DFT results

ScCd3InO6 [R3m], Pb substituting for In, 1 in 4 by HSE06 hybrid DFT (remark: doubtful) → total spin magnetic moment of the cell 0.500 μB, largest atomic spin magnetic moment 0.134 μB
BaY2O4 [Fd-3m, cubic], neutral missing barium atom, 28-atom host supercell by r2SCAN meta-GGA → total spin magnetic moment of the cell 2 μB, largest atomic spin magnetic moment 0.471 μB
FrRb2Br3 [P-3m1, trigonal], neutral missing bromine atom (next to 3 Fr and 3 Rb), 24-atom host supercell by N12 (remark: doubtful) → total spin magnetic moment of the cell 0.001 μB, largest atomic spin magnetic moment 0.000 μB
Mg4AuCu [I422, tetragonal], manganese at the copper position, on 1 of 4 sublattice sites by DFT (PBEsol) (remark: doubtful) → total spin magnetic moment of the cell 2.906 μB
MgBe2Te3 [Cc, monoclinic], gallium at the beryllium position (site 1 of 2), on 1 of 12 sublattice sites by WC (remark: doubtful: the moment doesn't fit the electron count, so bands are partly filled on this k-mesh) → total spin magnetic moment of the cell 0.587 μB, largest atomic spin magnetic moment 0.111 μB
SiO2 [C2, monoclinic], antimony at the silicon position (site 4 of 4), Sb doping level: 12.5% by DFT (PBEsol) → total spin magnetic moment of the cell 1 μB, largest atomic spin magnetic moment 0.204 μB
Ba2ZrMoO6 [I4/mmm], neutral Ba vacancy, 30-atom cell by HISS → total spin magnetic moment of the cell 4 μB, largest atomic spin magnetic moment 1.260 μB
Ge2Sb4S3Te5 [Cm, monoclinic], copper at the germanium position (site 2 of 2), on 1 of 6 sublattice sites by r2SCAN meta-GGA (remark: doubtful) → total spin magnetic moment of the cell 0.322 μB, largest atomic spin magnetic moment 0.024 μB
HfNb2TiO8 [C2, monoclinic], neutral missing oxygen atom (next to 2 Nb and 1 Ti), 36-atom host supercell by r2SCAN meta-GGA (remark: doubtful) → total spin magnetic moment of the cell 1.912 μB
NiO [R-3m, rhombohedral], tellurium at the nickel position, on 1 of 14 sublattice sites by PBEsol+U → total spin magnetic moment of the cell 0.000 μB, largest atomic spin magnetic moment 1.725 μB
VSnS2Se2 [P-3m1], Bi substituting for Sn, 1 in 4 by HSE03 (remark: doubtful: the run may have ended in a false, metastable or unconverged electronic or spin state) → total spin magnetic moment of the cell 4.64 μB, largest atomic spin magnetic moment 1.678 μB
CsKNa2Te2 [P4mm], neutral Na vacancy, 24-atom cell by DD-PBE0 (remark: doubtful) → total spin magnetic moment of the cell 1 μB
In7PAs4Sb2 [R3m, rhombohedral], neutral arsenic-on-indium antisite defect (site 3 of 7), 42-atom host supercell by BEEF-vdW → total spin magnetic moment of the cell 0.013 μB, largest atomic spin magnetic moment 0.002 μB
Mg3Cd2ZnTe6 [P-4m2, tetragonal], neutral missing cadmium atom, 48-atom host supercell by DFT (PBEsol) (remark: doubtful) → total spin magnetic moment of the cell 0.213 μB, largest atomic spin magnetic moment 0.058 μB
In5Al3Sb8 [Cm, monoclinic], neutral missing indium atom (site 4 of 5), 48-atom host supercell by r2SCAN meta-GGA (remark: doubtful: the moment doesn't fit the electron count, so bands are partly filled on this k-mesh) → total spin magnetic moment of the cell 0.555 μB, largest atomic spin magnetic moment 0.089 μB
gamma-InSe [R3m, rhombohedral], nickel at the indium position (site 2 of 2), on 1 of 14 sublattice sites by r2SCAN meta-GGA (remark: doubtful: the moment doesn't fit the electron count, so bands are partly filled on this k-mesh) → total spin magnetic moment of the cell 1.25 μB, largest atomic spin magnetic moment 0.959 μB
BeTe [F-43m], Si substituting for Te, 1 in 27 by DFT (PBEsol) (remark: doubtful: the moment doesn't fit the electron count, so bands are partly filled on this k-mesh) → total spin magnetic moment of the cell 1.25 μB, largest atomic spin magnetic moment 0.250 μB
CdZn5S4Te2 [P3m1, trigonal], bismuth at the tellurium position (site 1 of 2), on 1 of 8 sublattice sites by r2SCAN meta-GGA (remark: doubtful: the moment doesn't fit the electron count, so bands are partly filled on this k-mesh) → total spin magnetic moment of the cell 0.556 μB, largest atomic spin magnetic moment 0.130 μB
MgMnC2O6 [R-3, rhombohedral], neutral missing manganese atom, 40-atom host supercell by r2SCAN meta-GGA → total spin magnetic moment of the cell 13 μB, largest atomic spin magnetic moment 4.332 μB
Na2MnSnSe4 [I-4, tetragonal], neutral missing sodium atom (site 1 of 2), 32-atom host supercell by r2SCAN+rVV10 → total spin magnetic moment of the cell 1 μB, largest atomic spin magnetic moment 4.443 μB
In3Al3N4P2 [P1], Ge substituting for P (next to 4 Al), 1 in 4 by DFT-LDA (remark: doubtful) → total spin magnetic moment of the cell 0.196 μB, largest atomic spin magnetic moment 0.084 μB
Cd2OS [P3m1, trigonal], neutral missing cadmium atom (next to 1 O), 36-atom host supercell by AM05 (remark: doubtful) → total spin magnetic moment of the cell 0.448 μB, largest atomic spin magnetic moment 0.104 μB
Sn2GeSi3N8 [Cm], C substituting for N (site 1 of 6), 1 in 16 by DFT (PBEsol) → total spin magnetic moment of the cell 0.957 μB, largest atomic spin magnetic moment 0.226 μB
K2CdSn [Cmcm, orthorhombic], neutral tin interstitial, 32-atom host supercell by r2SCAN meta-GGA → total spin magnetic moment of the cell 0.000 μB, largest atomic spin magnetic moment 0.000 μB